First-principles data

WC run on orthorhombic LiZrNbAg intermetallic in Pmm2, #25, under biaxial strain of +1% in the (100) plane finished: density of electronic states g(E) within roughly 0.2 eV on either side of the Fermi level = 0.978 states/eV per atom
PBE+D3(BJ) run on MoReS3Te in P3m1 finished: density of electronic states g(E) within roughly 0.2 eV on either side of the Fermi level = 0.484 states/eV per atom, spin polarisation near the Fermi level = 5.72 %, highest spin magnetic moment among all atomic sites = 0.225 Bohr magnetons